r2SCAN+rVV10 run on p(2×1)-O/W(110) (0.5 ML, threefold hollow), Cl atom (in Cl3Ti; bonded to Ti, and to 2 W of the surface) of the adsorbed product of the step TiCl4 → TiCl3* + Cl*, surface concentration Γ = 0.88 nm⁻² (remark: the product may have lower forms) finished: r(Cl-Ti) = 2.57 Å, shortest adsorbate–surface Cl–W distance = 2.55 Å, Cl-W bond length to surface (max) = 2.77 Å, height h above the top non-H atom of the adsorbate-free slab = 1.1 Å